Simulation summary

amorphous mixed oxide of indium, gallium and zinc in the atomic proportions 5:1:6, O atom (bonded to 2 In and 2 Zn; 3.61 Å from the defect) at an O vacancy holding one H (charge +1; as H on metal; the missing O was bonded to 2 In and 2 Zn; nearest metals Zn at 1.7 Å, In at 2.0 Å, In at 2.6 Å, Zn at 2.8 Å and Zn at 3.0 Å) by DFT-r2SCAN (remark: such values missed their lab check; a learned potential made the glass) -> quadrupole coupling C_Q of ¹⁷O 1.95 MHz, field-gradient asymmetry η 0.38
monoclinic HfO<sub>2</sub> in P2<sub>1</sub>/c, strontium–lithium defect pair (Sr<sub>Hf</sub>–Li<sub>i</sub>), net spin 0 μB at charge +1 and 1 μB at charge 0 by DFT-HSE06 (remark: one charge is never the lowest (negative U); such values missed their lab check) -> relaxation energy (charge 0, from the geometry of charge +1) 4.26 eV
Ge(100)-(2×1), with one H on each dimer atom, surface Ge atom (bonded to H and 2 Ge, and to Mo of the adsorbate; 0.1 Å above the adsorbate-free surface's top heavy atom) beside reacted MoO2Cl2 (inserted into a surface Ge-Ge bond), coverage 0.78 per nm² by r2SCAN+rVV10 (remark: other products may be lower) -> bond length Ge-H 1.54 Å, bond length Ge-Ge 2.45 Å, bond length Ge-Mo (to the adsorbate) 2.64 Å
tetragonal P42/nmc ZrO<sub>2</sub> co-doped with Sc on 6.25% of cation sites and Cl on 3.12% of anion sites, stress-free, one quasi-random Zr30Sc2O62Cl2 cell by DFT-PBEsol (remark: the same calculation in r2SCAN+rVV10 missed its lab check; the tetragonal cell is distorted, and is tetragonal only on average; linear only in small fields; functionals disagree widely) -> mean static permittivity (at fixed strain) 58.2, lowest principal static permittivity (at fixed strain) 20.5, middle principal static permittivity (at fixed strain) 46.1, highest principal static permittivity (at fixed strain) 108.0
Si(100)-(2×1), with one H on each dimer atom, band of the bend of SiH bonded to three Si (mixed with the symmetric Si-C stretch of CH3 bonded to Si; 2 modes per cell) at the reacting site after the step Si-H* + SiMe3Cl → Si-SiMe3* + HCl, 1.2 nm² cell by r2SCAN+rVV10 (remark: the product may have lower forms) -> share of the named motion in the band 75 %
W(110)/a-HfO<sub>2</sub>/W(110) stack with 6.2 extra O atoms per nm², O atom (bonded to 1 Al at 1.82 Å, 1 Hf at 2.05 Å and 1 W at 2.12 Å; bonded to the added Al; 1.3 Å outside the electrode's outer plane) at Al on W's site (in the electrode's outer plane) in a stack by LAK ΔSCF on r2SCAN geometries (remark: atoms' shifts narrowly missed their lab check; one small model of the interface; the stack has a lower, rebuilt form; the shift's zero is unsure by a few tenths of an eV) -> core-level O 1s binding-energy shift (relative to the mean line 3 to 5.5 Å from the metal in the amorphous HfO2 without the defect) -0.72 eV
breakdown of the cyclopentadienyl complex Al(N(CH<sub>3</sub>)<sub>2</sub>)2(Cp) into Al(N(CH<sub>3</sub>)<sub>2</sub>)(Cp) and N(CH<sub>3</sub>)<sub>2</sub> (all adsorbed) on the aluminum/iridium-terminated (110) face of IrAl by optB88-vdW//rev-vdW-DF2 (remark: the same calculation in rev-vdW-DF2 missed its lab check; an adsorbate's ring lies on the surface, and has nearly left its metal) -> activation barrier from the adsorbed reactant 1.13 eV
CoSi<sub>2</sub>(111) (Si/Co/Si trilayer termination) + 8.2 Br/nm² (adsorbed on the bare surface), reaction 1/2 Br2(g) → Br(surface), 1.10 nm² cell by r2SCAN+rVV10 (remark: not checked against measurements) -> mean reaction energy (from zero up to this coverage) -1.96 eV, mean reaction energy (from 3.6 per nm² up to this coverage) -2.01 eV
RuSi in Pm-3m, Os migration by the vacancy mechanism, on Ru's site, paired with a vacancy of Ru by optB86b-vdW on r2SCAN geometries (remark: not checked against measurements; sensitive to the numerical settings; activation energies built on it missed their lab check) -> migration barrier (in all three dimensions) 4.35 eV, top of the highest hop in which the guest moves (above the lowest guest-vacancy pair) 4.35 eV
Ni<sub>2</sub>Al<sub>3</sub> in P-3m1, vacancy-mediated zinc diffusion, on Ni's site, paired with a vacancy of Ni by optB86b-vdW on r2SCAN geometries (remark: the same calculation in r2SCAN missed its lab check; an upper bound) -> activation energy of diffusion at a fixed vacancy concentration 2.61 eV
bare (010) β-Ga<sub>2</sub>O<sub>3</sub>, surface Ga atom (bonded to 3 O, and to F of the adsorbate; 0.1 Å below the adsorbate-free surface's top heavy atom; one of 3 alike) beside reacted NF3 (split into NO (with O from the slab, with no bond to the surface) and 3 × F (on Ga)), coverage 0.73 per nm² by HSE06 ΔSCF on r2SCAN+rVV10 geometries (remark: its lab check passed, but had no case like this; the surface is metastable, as it has a lower form; other products may be lower) -> core-level Ga 2p3/2 binding-energy shift (relative to the substrate's own line) 0.42 eV
Sr,W-codoped polar orthorhombic Hf<sub>0.5</sub>Zr<sub>0.5</sub>O<sub>2</sub> (Pca2₁) with 3.12% Sr and 3.12% W on the cation sites, stress-free, one quasi-random Hf15Zr15SrWO64 cell, uniform polarization reversal with oxygen crossing the cation planes, through Pbcm by DFT-PBEsol (remark: the same calculation in r2SCAN+rVV10 missed its lab check; real films switch at far lower fields) -> intrinsic coercive field from the path's steepest slope (forward) 16.5 MV/cm, intrinsic coercive field from the path's steepest slope (backward) 18.3 MV/cm
ordered Hf<sub>0.5</sub>Zr<sub>0.5</sub>O<sub>2</sub> in Pc, aluminum–yttrium defect pair (Al<sub>Zr</sub>–Y<sub>Hf</sub>), polar orthorhombic phase, Hf and Zr in alternate (001) planes, charge -1, spin 1/2, about C1 symmetry, nucleus: Zr with 7 O at 2.03 to 2.31 Å, 4.67 Å from the atom with the most spin by r2SCAN on HSE06 geometries (remark: this charge is never the stable one; the isotropic part is numerically unsure by about 3 MHz; the isotropic part lacks core polarization; in a test radical the isotropic part was over 25% off the all-electron value) -> isotropic ⁹¹Zr hyperfine coupling a -2.87 MHz
TiSi<sub>2</sub>(C54)(001), rearranged from the bare surface, at 11.5 adsorbed Br per nm², removal of one surface atom as TiBr3(g), 1.57 nm² cell by rev-vdW-DF2//r2SCAN+rVV10 (remark: not checked against measurements; a rebuilt layer, which a real surface needn't reach; an upper bound) -> removal energy (at the easiest site found, with any ligands taken from the surface) 2.02 eV
In-Ga-O in the amorphous phase (In:Ga at. ratio 2:1), O atom (bonded to 3 In at 2.07 to 2.20 Å), defect-free, quenched sample 4 by r2SCAN with semicore states (remark: such values missed their lab check; a learned potential made the glass) -> quadrupole coupling C_Q of ¹⁷O 2.63 MHz
monoclinic ZrO<sub>2</sub> in P2<sub>1</sub>/c, arsenic on the oxygen site, on the O site with 3 Zr neighbours at a mean 2.09 Å, net spin 0 μB at charge +5 and 1 μB at charge +4, in a metastable form at charge +4 by DFT-HSE06 (remark: it has rearranged away from the named sites; one charge is never the lowest (negative U); such values missed their lab check) -> relaxation energy (charge +5, from the geometry of charge +4) 1.08 eV, Huang Rhys factor (charge +5, from the geometry of charge +4) 27, effective phonon energy (charge +5, along the +5/+4 configuration coordinate) 34 meV, relaxation energy (charge +4, from the geometry of charge +5) 0.94 eV, Huang Rhys factor (charge +4, from the geometry of charge +5) 26, effective phonon energy (charge +4, along the +5/+4 configuration coordinate) 29 meV
amorphous mixed oxide of indium, gallium and zinc in the atomic proportions 2:1:2, O atom (bonded to 3 In and 1 Ga at 2.00 to 2.40 Å), defect-free, quenched sample 7 by LAK on r2SCAN geometries (remark: such values missed their lab check; a learned potential made the glass) -> quadrupole coupling C_Q of ¹⁷O 2.05 MHz
wurtzite AlN in P63mc, B on Al's site next to C on N's site, charge +2, Cs symmetry, local vibrational mode: the highest of 2, shared by the defect's B and C by PBEsol at r2SCAN's lattice -> harmonic wavenumber 1169 cm-1
post-reaction complex of the ligand exchange NbH<sub>3</sub>F<sub>2</sub> + SiH<sub>4</sub> → NbH<sub>4</sub>F + SiH<sub>3</sub>F in the gas phase, singlet by PBE0-D3(BJ)//ωB97X-D3(BJ) (remark: not checked against measurements) -> enthalpy at 298 K relative to the separated reactants -3.2 kJ/mol
SiHI<sub>2</sub>* dissociation to SiI<sub>2</sub>* + H* over Si-precovered, Si-terminated Mo<sub>3</sub>Si(110) (11.8 adatoms/nm²), 1.35 nm² cell by optB88-vdW//rev-vdW-DF2 (remark: not checked against measurements; the surface itself rearranges; an adsorbed state may be short-lived) -> reaction energy (each species adsorbed separately) -0.25 eV
InGaZnO<sub>4</sub> (amorphous, 6.9 surface OH per nm²), intact adsorbed In(NMe2)3, coverage 0.86 per nm² by r2SCAN on r2SCAN+rVV10 geometries (remark: one small patch, and a learned potential made the glass; the surface is metastable, as it has a lower form) -> shift of the vacuum level by the adsorbate (relative to the adsorbate-free surface) -0.98 eV
α-cristobalite SiO2(101) with 4.9 single silanols per nm², C atom (bonded to 3 H and C; 2.6 Å above the adsorbate-free surface's top heavy atom) of intact adsorbed AlEt2Cl, coverage 0.61 per nm² by r2SCAN on r2SCAN+rVV10 geometries -> Bader charge of C (ground state) 0.00 e, Bader charge of C (with the core hole, counting its charge) -1.10 e, adsorbate's gain of Bader electrons with the core hole (which overstates the charge transfer) 0.05
clean Cu<sub>2</sub>O(111) slab, C atom (bonded to O and 2 C, and to O of the surface) of intact adsorbed hexafluoroacetylacetone (enol), coverage 0.81 per nm² by HSE06 ΔSCF on r2SCAN+rVV10 geometries (remark: its lab check passed, but had no case like this; another termination may be more stable; the surface is metastable, as it has a lower form; includes a rearrangement of the slab; at best metastable, as a reacted form is lower; less sure, as electrons probably drifted into a level that the hole pulls down) -> core-level C 1s binding energy (from the vacuum level of the adsorbate-free surface, calibrated to one measured line) 293.61 eV
the gas-phase oxidative addition Rh(C2H4)2(acac) + CH4 → RhH(C2H4)2(acac)(CH3), acac: acetylacetonate by r2SCAN-D4//ωB97X-D3(BJ) (remark: the same calculation in ωB97M-V missed its lab check on activation energies) -> activation enthalpy at 298 K (from separated reactants, singlet path) 141.0 kJ/mol
cubic ZnS, tantalum on the zinc site, in the growth that favours it most, with chemical potentials relative to the elements of -0.25 eV for Ta and -0.12 eV for Zn by r2SCAN with HSE06 band edges (remark: an unsure finite-size correction; not checked against measurements) -> formation energy with Fermi level at valence band top (charge +3) -1.49 eV
surface formed by adsorbing 3.5 S per nm² on clean NiSi(010) (Miller indices in the Pnma cell whose shortest axis is b), removal of one surface atom as Ni(g), 1.13 nm² cell by rev-vdW-DF2//r2SCAN+rVV10 (remark: not checked against measurements; a rebuilt layer, which a real surface needn't reach; an upper bound; the starting surface has a lower form) -> removal energy (at the easiest site found, with any ligands taken from the surface) 6.13 eV
zinc-blende GaP in F-43m, vacancy of Ga next to interstitial H, charge -1, spin 1/2, about Cs symmetry, nucleus: Ga with 4 P at 2.35 to 2.38 Å, 2.35 Å from the atom with the most spin by PBEsol on HSE06 geometries (remark: the isotropic part lacks core polarization) -> isotropic ⁶⁹Ga hyperfine coupling a -31.3 MHz, axial ⁶⁹Ga hyperfine coupling b (A∥ = a + 2b) -1.04 MHz
Nb substituting for Mo next to Cl substituting for S in free-standing single-layer 2H-MoS<sub>2</sub> by DFT-HSE06 (remark: such sites, shapes and spins missed their lab check) -> net spin moment (charge +1) 1 μB, distance from the Nb atom to its nearest neighbour, S (charge +1) 2.41 Å, Bader charge of the Nb atom (charge +1) 1.73 e, distance from the Cl atom to its nearest neighbour, Mo (charge +1) 2.46 Å, Bader charge of the Cl atom (charge +1) -0.54 e, net spin moment (charge 0) 0.0 μB
CHOH adsorbed on Ru(0001) precovered with 1.3 cod per nm², 1.59 nm² cell, cod: 1,5-cyclooctadiene by rev-vdW-DF2 (remark: this method missed its lab check on clean surfaces; an adsorbed state may be short-lived; the clean surface's cell may differ in width) -> change in adsorption energy from the clean surface (positive if weaker) 0.17 eV
elementary step CH<sub>3</sub>C(O)<sub>2</sub>CHC(CH)O* + * → CH<sub>3</sub>C(O)<sub>2</sub>CHC(C)O* + H* on Ir(100) by rev-vdW-DF2 (remark: this method missed its lab check) -> activation barrier from the adsorbed reactant 0.88 eV
ScAl in Pm-3m, niobium on the aluminum site, rich limits set by the pure elements or spontaneous vacancies, ignoring other compounds by RPBE on r2SCAN geometries (remark: not checked against measurements) -> solution energy (Sc-rich, Nb from bulk Nb) -0.63 eV, solution energy (Al-rich, Nb from bulk Nb) 0.24 eV
amorphous Na2Si2O5, reaction Na-O + NH3 → Na-NH2 + H-O of one molecule with one Na-O bond, at one 2.28 Å bond picked as typical, with the attacked Na bonded to 5 O, and the leaving O to 1 Si and 3 Na at angles of 86°, 99° and 134° to the bond, in the product by r2SCAN+rVV10 (remark: a learned potential made the glass; other bonds change too) -> distance from the attacked Na to the leaving O 3.00 Å, distance from the attacked Na to the molecule's N 2.47 Å, distance from the molecule's N to the transferred H 3.28 Å, distance from the leaving O to the transferred H 1.06 Å